Computed values

formula, space group, case, functional, remark, result
NiPtGeSi, "Pmm2, no. 25", P = 2.5 GPa, SOGGA, -, atomic volume 13.3 Å³/atom
alpha-VSr2O4, -, (001)-plane biaxial strain: +2%, PET-OMat-S (machine-learned potential), -, "elastic strain energy 6.440 meV per atom; average in-plane normal stress (+ tensile, − compressive) 3.558 GPa"
VTlF6, "R-3m, no. 166", fixed TlTaF6 cell, PET-MAD-S 1.6 (machine-learned potential), -, lowest Γ-point phonon frequency excluding acoustic modes (imaginary reported as negative) -64.49 cm^-1
Al2ZrSr2BaO9, "P-3m1, no. 164", -, MS1, -, electronic DOS in a window of about ±0.4 eV centered on the Fermi energy 0.598 states/eV per atom
PtCd2, Cmcm, on the lattice of PtAg2, GGA-PBEsol, -, e-ph coupling constant 0.206; mean free path l_e of conduction electrons at 300 K 22.23 nm
Ni3Ir, "Pm-3m, no. 221", -, r2SCAN meta-GGA, -, electronic DOS in a window of about ±0.2 eV centered on the Fermi energy 1.600 states/eV per atom; free-carrier plasma energy averaged over all directions 6.761 eV; (ρλ)_avg over directions 4.361 10⁻¹⁶ Ω m²
NiLaO3, "Imma, no. 74", -, GGA-PBEsol, -, electronic DOS in a window of about ±0.2 eV centered on the Fermi energy 0.367 states/eV per atom
LiAu5, "P4/mmm, no. 123", -, r2SCAN meta-GGA, -, mass density 16.40 g/cc; average nearest-neighbor distance 2.797 angstrom; a 2.858 angstrom; c 12.30 angstrom; ⟨d⟩ from the Li site to its 12 NNs 2.776 angstrom
HfZnIn, P63/mmc, -, GGA-PBEsol, -, resistivity–mean free path product in the basal plane 38.77 10⁻¹⁶ Ω m²; product of resistivity and electron mean free path along the c direction 10.65 10⁻¹⁶ Ω m²; Hill-averaged Poisson ratio 0.251; polycrystalline longitudinal sound velocity 4.336 km s⁻¹; S-wave velocity of the polycrystalline material 2.499 km s⁻¹; Debye temperature Θ_D from the average sound velocity 311.9 K
Cd5HgS5Se, P3m1, -, GGA-PBEsol, -, lowest Γ-point phonon frequency excluding acoustic modes (imaginary reported as negative) 19.02 cm^-1; directionally averaged lattice thermal conductivity κ_L at 300 K 2.850 W m-1 K-1; lattice contribution to the thermal conductivity normal to the c axis at 300 K 3.528 W m-1 K-1; average κ_L at 300 K (isotopically pure) 2.932 W m-1 K-1
MgPb3GeTe5, "R3m, no. 160", -, r2SCAN meta-GGA, without LO-TO splitting, highest-frequency Γ mode without LO–TO splitting 205 cm^-1
ordered PbZnS1.5Te0.5, "Pm, no. 6", -, DFT-LDA, -, harmonic average of the effective mass of holes over crystal directions 0.859 m0